Simulation summary

monoclinic In2YLa3Se3S3 (space group Cm, No. 8) | BEEF-vdW | atomic volume: 28.4 Å³ per atom
orthorhombic Ni2Ru3 (space group Cmmm, No. 65) | r2SCAN meta-GGA | atomic volume: 12.4 Å³ per atom
tetragonal Al4Ga3ZnSr2 (space group P-4m2, No. 115) | r2SCAN meta-GGA | atomic volume: 21.0 Å³ per atom
tetragonal Al5Rh4Ru (space group P4/mmm, No. 123) | SevenNet-0 (machine-learned potential) | atomic volume: 13.6 Å³ per atom
hexagonal LiIBr2 (space group P63/mmc, No. 194), uniaxial strain ε = -2% along [1-100] | DFT (PBEsol) | atomic volume: 30.0 Å³ per atom
triclinic GaScZnSe3Te (space group P1, No. 1) | r2SCAN meta-GGA | atomic volume: 28.2 Å³ per atom
tetragonal PbCs2Br2ClI (space group I4mm, No. 107) | PET-OMAD-S (machine-learned potential) | atomic volume: 44.3 Å³ per atom
tetragonal RhGe2 (space group I4/mcm, No. 140) | optB88-vdW | atomic volume: 16.7 Å³ per atom
rhombohedral AlB6N4P3 (space group R3m, No. 160) | r2SCAN meta-GGA | atomic volume: 9.1 Å³ per atom
trigonal Al6CuIr2 (space group P-3m1, No. 164) | r²SCAN+SOC | atomic volume: 16.5 Å³ per atom
monoclinic NbTaGa2O8 (space group P2, No. 3) | HSE06 hybrid DFT | atomic volume: 10.6 Å³ per atom
RbCu3TeSe (space group P3m1) | rSCAN | atomic volume: 29.2 Å³ per atom
monoclinic SnSc2Se4 (space group C2/m, No. 12) | PET-OMAD-S (machine-learned potential) | atomic volume: 25.6 Å³ per atom
orthorhombic ZnCsAs (space group Cmcm, No. 63) | HSE06 hybrid DFT | atomic volume: 31.3 Å³ per atom
NaCl-type MgSe | PET-OMAD-S+D3(BJ) (machine-learned potential) | atomic volume: 19.4 Å³ per atom
rhombohedral Sr4N2HCl (space group R-3m, No. 166) | DFT (PBEsol) | atomic volume: 20.8 Å³ per atom
monoclinic KRbN2F (space group C2/m, No. 12) | PET-MAD-S 1.6 (machine-learned potential) | atomic volume: 19.9 Å³ per atom
trigonal VTaN2 (space group P321, No. 150) | HSEsol+SOC | atomic volume: 10.0 Å³ per atom
hexagonal ZnLaSi (space group P-6m2, No. 187), +2% equibiaxial strain in (0001) | r²SCAN+rVV10 | atomic volume: 23.0 Å³ per atom
tetragonal Al2SbAs (space group P4/mmm, No. 123), uniaxial strain ε = -1.2% along [110] | HSE06 hybrid DFT | atomic volume: 20.7 Å³ per atom
tetragonal Ta4Ti4SeS3 (space group I4mm, No. 107) | r²SCAN+D3(BJ)-ATM | atomic volume: 17.2 Å³ per atom
rhombohedral Al2HgSe2 (space group R-3m, No. 166) | DFT (PBEsol) (remark: doubtful: it relaxed to a cell whose proportions differ from the given one's by over 8%) | atomic volume: 26.7 Å³ per atom
tetragonal AuZr4Ge (space group I422, No. 97) | OFR2 | atomic volume: 20.3 Å³ per atom
Cr4N (space group Cmmm), at 5 GPa | AM05 | atomic volume: 10.0 Å³ per atom